DFT results

| compound | symmetry | system | functional | result |
|---|---|---|---|---|
| LaYO4 | Cm, monoclinic | - | PET-OMat-S+D3(BJ) (machine-learned potential) | lowest optical phonon at the zone centre (negative if imaginary) 114.2 cm⁻¹; mean lattice thermal conductivity at 300 K 7.234 W/(m K); mean lattice thermal conductivity at 300 K with a single isotope of each element 7.237 W/(m K) |
| GaBrI2 | P-1 | at 8 GPa | r²SCANh | theoretical smallest direct gap 2.346 eV |